| Crystal | Symmetry | System | Theory | Theoretical energy band gap [eV] |
|---|---|---|---|---|
| TiNi2Si3 | I4/mmm | (101) surface, 3.7 Å film | DFT-PBEsol | 0.00 |
| Pd-Pb compound PdPb2 | - | film with its surfaces parallel to the (100) planes, ~14 Å thick | DFT-HSE06 | 0.00 |
| MgZrSe2 (magnesium zirconium selenide) | P6_3/mmc | (10-10) facet, d_slab = 9.6 Å | HISS | 0.00 |
| Li4ZnN2 (lithium zinc nitride) | R-3m | - | DFT-HSE06 | 2.13 |
| Sc-Pd-In compound ScPdIn2 | C2/m | (110) facet, d_slab = 11.2 Å | HSE12 | 0.00 |
| SnTiNb2S8 (tin titanium niobium sulfide) | C2 | isolated sheet, thickness 1 layer | HSE06+D3(BJ) | 0.00 |
| ordered Sn0.5Ge0.25Si0.25 | P2_1/m | - | DFT-HSE06 | 0.57 |
| Sc2PSbO8 | Cmmm | - | DFT-HSE06 | 2.92 |
| CsPbTlBr6 (cesium lead thallium bromide) | P312 | (11-20) facet, d_slab = 3.8 Å | HSEsol+SOC | 2.86 |
| FePtNi | C2 | - | DFT-HSE06 | 0.00 |
| TaWS3Se | Pm | - | HSE06+D3(BJ) | 0.00 |
| Ti3Te4 | C2/m | - | r2SCAN+SOC | 0.00 |